polar orthorhombic (Pca21) ZrO$_2$ with Zn on 3.12% of the cation sites and W on 3.12% of the cation sites, zero stress, single Zr$_{30}$ZnWO$_{64}$ SQS, single domain, axis 1 ∥ long axis, axis 3 ∥ P (fluorite reference) / HSE06 hybrid DFT (remark: not checked against measurements) / C11: 290 GPa / C22: 380 GPa / C33: 378 GPa / C23: 120 GPa / C13: 77 GPa / C12: 107 GPa
wz-AlN:Li,Ta with 12.5% Li and 12.5% Ta as percentages of all cation sites, single-domain, fully relaxed Al$_{36}$Li$_6$Ta$_6$N$_{48}$ supercell, one special quasi-random structure / r2SCAN meta-GGA (remark: not checked against measurements; the gap is narrow, which makes responses unsure) / C11: 305 GPa / C12: 136 GPa / C13: 107 GPa / C33: 204 GPa / C44: 105 GPa
polar orthorhombic (Pca21) Hf0.5Zr0.5O2 with La on 6.25% of the cation sites, Ce on 3.12% of the cation sites and compensating vacancies on 1.56% of the O sites, stress-free, one quasi-random Zr15Hf14La2CeO63 cell, single domain, axis 1 the long one and 3 along the polarization as counted from fluorite / DFT-LDA (remark: not checked against measurements) / C11: 371 GPa / C22: 371 GPa / C33: 375 GPa / C23: 135 GPa / C13: 134 GPa / C12: 154 GPa
wurtzite-structure GaN with 16.7% of its cation sites occupied by B, (0001) monodomain film, in-plane biaxial strain -2%, a single quasi-random Ga$_{40}$B$_8$N$_{48}$ configuration / r2SCAN meta-GGA (remark: not checked against measurements) / C11: 447 GPa / C12: 173 GPa / C13: 108 GPa / C33: 441 GPa / C44: 107 GPa
polar orthorhombic (Pca21) ZrO2 with Ce on 12.5% of the cation sites, (111) film at -2% biaxial strain, one quasi-random Zr28Ce4O64 cell, single domain, axis 1 the long one and 3 along the polarization as counted from fluorite / DFT-LDA (remark: not checked against measurements) / C11: 402 GPa / C22: 404 GPa / C33: 384 GPa / C23: 152 GPa / C13: 165 GPa / C12: 184 GPa
wz-AlN:B,Gd with 8.33% B and 8.33% Gd as percentages of all cation sites, single-domain, fully relaxed Al$_{40}$B$_4$Gd$_4$N$_{48}$ supercell, one special quasi-random structure / r2SCAN meta-GGA (remark: not checked against measurements) / C11: 331 GPa / C12: 127 GPa / C13: 117 GPa / C33: 326 GPa / C44: 101 GPa
wz-GaN:Ca,Si with 8.33% Ca and 8.33% Si as percentages of all cation sites, (0001) monodomain film, in-plane biaxial strain +2%, a single quasi-random Ga$_{40}$Ca$_4$Si$_4$N$_{48}$ configuration / GGA-PBEsol (remark: not checked against measurements) / C11: 271 GPa / C12: 96 GPa / C13: 93 GPa / C33: 289 GPa / C44: 83 GPa
polar orthorhombic (Pca21) HfO$_2$ with Lu on 6.25% of the cation sites and Nb on 6.25% of the cation sites, zero stress, single Hf$_{28}$Lu$_2$Nb$_2$O$_{64}$ SQS, single domain, axis 1 ∥ long axis, axis 3 ∥ P (fluorite reference) / GGA-PBEsol (remark: not checked against measurements) / C11: 378 GPa / C22: 390 GPa / C33: 380 GPa / C23: 129 GPa / C13: 115 GPa / C12: 147 GPa
wurtzite GaN with Mg on 4.17% of the cation sites and Nb on 2.08% of the cation sites, stress-free, one quasi-random Ga45Mg2NbN48 cell, single domain / r2SCAN meta-GGA (remark: not checked against measurements) / C11: 346 GPa / C12: 130 GPa / C13: 96 GPa / C33: 372 GPa / C44: 93 GPa
wurtzite-structure Al$_{0.75}$Sc$_{0.25}$N with 16.7% of its cation sites occupied by La, (0001) monodomain film, in-plane biaxial strain -2%, a single quasi-random Al$_{28}$Sc$_{12}$La$_8$N$_{48}$ configuration / DFT-LDA (remark: not checked against measurements) / C11: 214 GPa / C12: 138 GPa / C13: 123 GPa / C33: 243 GPa / C44: 50 GPa
wz-AlN:Li,Hf with 4.17% Li and 8.33% Hf as percentages of all cation sites, single-domain, fully relaxed Al$_{42}$Hf$_4$Li$_2$N$_{48}$ supercell, one special quasi-random structure / GGA-PBEsol (remark: not checked against measurements) / C11: 330 GPa / C12: 132 GPa / C13: 114 GPa / C33: 284 GPa / C44: 100 GPa
wurtzite-structure AlN with 16.7% of its cation sites occupied by La, (0001) monodomain film, in-plane biaxial strain 0%, a single quasi-random Al$_{40}$La$_8$N$_{48}$ configuration / DFT-LDA (remark: not checked against measurements) / C11: 280 GPa / C12: 137 GPa / C13: 110 GPa / C33: 299 GPa / C44: 75 GPa
wz-AlN:Mg,Hf with 8.33% Mg and 8.33% Hf as percentages of all cation sites, (0001) monodomain film, in-plane biaxial strain -1%, a single quasi-random Al$_{40}$Mg$_4$Hf$_4$N$_{48}$ configuration / GGA-PBEsol (remark: not checked against measurements) / C11: 346 GPa / C12: 149 GPa / C13: 117 GPa / C33: 306 GPa / C44: 95 GPa
wurtzite AlN with Be on 8.33% of the cation sites and Zr on 8.33% of the cation sites, stress-free, one quasi-random Al40Be4Zr4N48 cell, single domain / DFT-LDA (remark: not checked against measurements) / C11: 355 GPa / C12: 145 GPa / C13: 126 GPa / C33: 296 GPa / C44: 104 GPa
wz-GaN:Sr,Zr with 12.5% Sr and 12.5% Zr as percentages of all cation sites, single-domain, fully relaxed Ga$_{36}$Sr$_6$Zr$_6$N$_{48}$ supercell, one special quasi-random structure / r2SCAN+rVV10 (remark: not checked against measurements) / C11: 247 GPa / C12: 121 GPa / C13: 105 GPa / C33: 253 GPa / C44: 63 GPa
polar orthorhombic (Pca21) ZrO2 with Si on 6.25% of the cation sites, (001) film at -1% biaxial strain, one quasi-random Zr30Si2O64 cell, single domain, axis 1 the long one and 3 along the polarization as counted from fluorite / r2SCAN+rVV10 (remark: not checked against measurements) / C11: 334 GPa / C22: 380 GPa / C33: 396 GPa / C23: 138 GPa / C13: 112 GPa / C12: 138 GPa
wz-AlN:In,Y with 8.33% In and 8.33% Y as percentages of all cation sites, single-domain, fully relaxed Al$_{40}$In$_4$Y$_4$N$_{48}$ supercell, one special quasi-random structure / DFT-LDA (remark: not checked against measurements) / C11: 333 GPa / C12: 142 GPa / C13: 116 GPa / C33: 317 GPa / C44: 94 GPa
wurtzite-structure GaN with 33.3% of its cation sites occupied by Lu, single-domain, fully relaxed Ga$_{32}$Lu$_{16}$N$_{48}$ supercell, one special quasi-random structure / DFT-LDA (remark: not checked against measurements) / C11: 264 GPa / C12: 138 GPa / C13: 126 GPa / C33: 226 GPa / C44: 69 GPa
polar o-phase (Pca21) Hf$_{0.5}$Zr$_{0.5}$O$_2$ containing uncompensated O vacancies at a site concentration of 3.12%, zero stress, single Hf$_{16}$Zr$_{16}$O$_{62}$ SQS, single domain, axis 1 ∥ long axis, axis 3 ∥ P (fluorite reference) / r2SCAN meta-GGA (remark: not checked against measurements) / C11: 370 GPa / C22: 386 GPa / C33: 360 GPa / C23: 123 GPa / C13: 108 GPa / C12: 146 GPa
lanthanum-doped Hf$_{0.5}$Zr$_{0.5}$O$_2$ in the polar Pca2_1 phase, La on 12.5% of cation sites with compensating V_O on 3.12% of O sites, zero stress, single Hf$_{14}$Zr$_{14}$La$_4$O$_{62}$ SQS, single domain, axis 1 ∥ long axis, axis 3 ∥ P (fluorite reference) / r2SCAN meta-GGA (remark: not checked against measurements) / C11: 289 GPa / C22: 344 GPa / C33: 360 GPa / C23: 132 GPa / C13: 116 GPa / C12: 113 GPa
polar orthorhombic (Pca21) ZrO2 with La on 6.25% of the cation sites and Ta on 6.25% of the cation sites, (001) film at -2% biaxial strain, one quasi-random Zr28La2Ta2O64 cell, single domain, axis 1 the long one and 3 along the polarization as counted from fluorite / r2SCAN meta-GGA (remark: not checked against measurements) / C11: 402 GPa / C22: 388 GPa / C33: 391 GPa / C23: 149 GPa / C13: 132 GPa / C12: 180 GPa
strontium-doped HfO$_2$ in the polar Pca2_1 phase, Sr on 6.25% of cation sites with compensating V_O on 3.12% of O sites, coherently strained (111) film, -2% biaxial, disorder represented by one Hf$_{30}$Sr$_2$O$_{62}$ quasirandom cell, single ferroelectric domain, 1-axis long, 3-axis parallel to the fluorite-referenced polarization / GGA-PBEsol (remark: not checked against measurements) / C11: 377 GPa / C22: 363 GPa / C33: 363 GPa / C23: 127 GPa / C13: 132 GPa / C12: 158 GPa
wurtzite-structure BeO with 50% of its cation sites occupied by Mg, single-domain, fully relaxed Be$_{24}$Mg$_{24}$O$_{48}$ supercell, one special quasi-random structure / GGA-PBEsol (remark: not checked against measurements) / C11: 224 GPa / C12: 109 GPa / C13: 111 GPa / C33: 180 GPa / C44: 84 GPa
w-Al$_{0.75}$Sc$_{0.25}$N with Zn at 6.25% of the metal sites and charge-balancing vacancies at 2.08% of the N sites, single-domain, fully relaxed Al$_{33}$Sc$_{12}$Zn$_3$N$_{47}$ supercell, one special quasi-random structure / r2SCAN meta-GGA (remark: not checked against measurements) / C11: 303 GPa / C12: 137 GPa / C13: 118 GPa / C33: 241 GPa / C44: 92 GPa